DFT results

In₃AlO₆ [#146] was studied in AM05, where its atomic volume equals 12 Å^3/atom. Within DFT (LDA), a two-dimensional crystal of Nb₂W₂MoS₁₀ [#8] (2-layer stack) is found to have a D(E) averaged from about 0.2 eV below to about 0.2 eV above EF of 0.360 states/eV per atom.